Compound	Space group	System	Method	Remark	Result
H-decorated O vacancy near the interface of amorphous La₂O₃ on amorphous SiO₂	-	3.1 Å into the amorphous La2O3 from interface 1	HSE	one site in one model; a lower structure may be missing; the passivant doesn't stay bonded at the defect; includes a wider rearrangement of the stack; not checked against measurements	E_b (positive if bound) vs. interstitial H 5.5 Å into amorphous La₂O₃, E_F at the valence band maximum of amorphous La₂O₃ -0.16 eV; binding energy of H relative to interstitial H at 5.5 Å into the amorphous La₂O₃, positive for bound, E_F at the a-La₂O₃ midgap 0.10 eV
reaction Ru(dmbd)(CO)3* → Ru(dmbd)(CO)2* + CO* on Ru(10-15) precovered with 5.9 NH per nm²	-	1.69 nm² cell, dmbd: 2,3-dimethylbutadiene	optB88-vdW//rev-vdW-DF2	the same calculation in rev-vdW-DF2 missed its lab check on clean surfaces' barriers; the barrier may be far too high, as the path may not begin at the reactant's lowest pose; the layer rearranges into a higher form than its reference, and a lower one may exist; the search may have missed a lower arrangement of the layer; the barrier may be far too high, as the top wasn't joined to the reactant; no saddle, as the path falls straight to the products	barrier along the proposed path, relative to the gas-phase reactant -2.48 eV
CH2OH adsorbed on Ir(111) precovered with 2.9 PF3 per nm²	-	1.03 nm² cell	RPBE//rev-vdW-DF2	the same calculation in rev-vdW-DF2 missed its lab check on clean surfaces	energy of formation from CH₄(g), H₂O(g) and H₂(g) 1.62 eV; weakening of adsorption relative to the clean surface (positive if weaker) 0.01 eV
oxidative addition of PH₃ to Rh(acac)(CO) to form RhH(acac)(PH₂)(CO) in the gas phase	-	acac: acetylacetonate	ωB97X-D3(BJ)	the bond is only partly broken in the product	Hirshfeld charge of the rhodium atom in the product 0.25 e
gas-phase dissociation NbPhF4 → NbF4 + Ph	-	-	PBE0-D3(BJ)//ωB97X-D3(BJ)	not checked against measurements	bond cleavage energy at 0 K 2.74 eV
α-gallium mononitride	-	osmium at the gallium position (Os(Ga)), charge +3, spin 1, about C3v symmetry, nucleus: Ga with 4 N at 1.91 to 2.07 Å, 3.27 Å from the atom with the most spin, mean of 6 alike	HSE	-	e²qQ/h for ⁶⁹Ga 42.8 MHz; EFG asymmetry parameter η 0.15; Voronoi spin population of the atom 0.013 electrons; N_s↑ − N_s↓ in the atom's PAW sphere 0.002 electrons; site-projected net spin of p character (PAW sphere) 0.010 electrons; N_d↑ − N_d↓ in the atom's PAW sphere 0.002 electrons
rhombohedral BaTiO3	R3m	Bi on Ba's site	HSE	-	closest bismuth–oxygen distance, charge state +1 2.24 Å; off-center distance of the Bi dopant, charge state +1 0.60 Å; closest bismuth–oxygen distance, charge state 0 2.24 Å; off-center distance of the Bi dopant, charge state 0 0.61 Å
single F-for-O substitution in an amorphous oxide with cation composition In:Ga:Zn = 1:3:6	-	at an O site originally bonded to Zn at 1.92 Å, Zn at 1.97 Å, Ga at 2.03 Å, In at 2.23 Å, Fermi level at the conduction band minimum, against ½F2 and ½O2	HISS	a learned potential made the glass; not checked against measurements; one site in one model; a lower form of another sort isn't counted	energy of formation for charge state +1 -0.15 eV
CH₃CH₂OH* → CH₃CHOH* + H* on acac-precovered Rh(111) (1.9 acac/nm²)	-	1.57 nm² cell, acac: acetylacetonate	rev-vdW-DF2	this method missed its lab check on clean surfaces' barriers; any barrier to entering the layer is left out	E_a,app (from the gas-phase reactant) -0.08 eV
otherwise H-passivated Ge(001)-2×1 surface	-	reaction SiH2Cl2(g) → SiH2Cl* + Cl* (dissociative adsorption; SiH2Cl goes to the Ge atom and Cl to the Sn atom) at neighbouring atoms of two dimers in one row (bare Ge and bare Sn), 2.56 nm² cell	transition-state theory on HSE06-D3(BJ)//r2SCAN+rVV10	r2SCAN+rVV10 missed its lab check on barriers	log10 of the reaction rate per free site in s⁻¹ from the gas at 1 Torr and 300 °C 1.9; log10 of the reaction rate per free site in s⁻¹ from the gas at 1 Torr and 400 °C 1.8; log10 of the reaction rate per free site in s⁻¹ from the gas at 1 Torr and 500 °C 1.8; log10 of the surface reaction rate constant in s⁻¹, starting from the adsorbed state, at 300 °C 7.5; log10 of the surface reaction rate constant in s⁻¹, starting from the adsorbed state, at 400 °C 8.2; log10 of the surface reaction rate constant in s⁻¹, starting from the adsorbed state, at 500 °C 8.7
dipalladium silicide (Pd₂Si)	P6̄2m	interstitial zinc atom (Znᵢ)	optB86b-vdW on r2SCAN geometries	not checked against measurements	solution energy of Zn relative to bulk Zn 0.02 eV
amorphous In-Ga oxide (In:Ga = 1:2)	-	H atom (neighbours Ga at 1.59 Å (which has 3 O), Ga at 2.03 Å (4 O); nearest O at 2.39 and 2.66 Å) at an O vacancy holding one H (charge +1; as H on metal; the missing O was bonded to 3 Ga; nearest metals Ga at 1.9 Å, Ga at 1.9 Å, Ga at 2.6 Å, In at 3.2 Å and Ga at 3.3 Å)	r²SCAN	such values missed their lab check, which had only other elements; a learned potential made the glass	²H quadrupole coupling constant C_Q 0.081 MHz; EFG asymmetry parameter η 0.11